Within r2SCAN, the Rh adatom on the Si-terminated B20 RhSi(110) surface (most stable termination, unreconstructed) (remark: this method missed its lab check on pure metals' adatoms; a lower path may exist; uses lower magnetic states in which it wasn't relaxed) is found to have an activation energy for migration across [001] of 1.28 eV and a diffusion activation energy Q = E_f + Em across [001], stoichiometric crystal at 300 °C of 2.44 eV.
Within optB88-vdW//r2SCAN+rVV10, the reaction O-H* + Zr(NMe2)4 → O-Zr(NMe2)3* + HNMe2 (Zr(NMe2)4 = tetrakis(dimethylamido)zirconium) at a full inhibitor layer of (dimethylamino)trimethylsilane (bound by SiMe3(NMe2) + H* → SiC3H9* + C2H7N; 2.8 per nm²), less one molecule per cell, on amorphous SiO₂ surface with an OH density of 4.1 nm⁻² (1.45 nm² of surface per supercell) (remark: not checked against measurements; from a constrained structure, not a true saddle; one patch of a glass that a learned potential made; the slab has a lower form) is found to have a transition-state energy relative to the separated reactants of -0.81 eV and a transition-state energy relative to the adsorbed state of 0.24 eV.
a freestanding (101̄0)-oriented film of wurtzite ZnO (P63mc, 6 cation layers thick) ((2×1) surface cell of 34 Å², 2 H₂O adsorbed per side) was studied in r2SCAN+rVV10 (remark: not checked against measurements), where its cation Bader charge averaged over cation layer 1 on both sides (layer 1 = outermost) equals 1.28 e, its cation Bader charge averaged over cation layer 2 on both sides (layer 1 = outermost) equals 1.27 e and its cation Bader charge averaged over cation layer 3 on both sides (layer 1 = outermost) equals 1.27 e.
NF₃ on fluorinated alpha-Al₂O₃(0001) with 15.3 bridge-bonded F per nm² (adsorbed as the whole molecule, 0.73 per square nanometre) was studied in r2SCAN+rVV10, where its net charge of the adsorbed species by Bader partitioning equals 0.00 e and its vacuum level shift ΔE_vac due to adsorption equals -0.07 eV.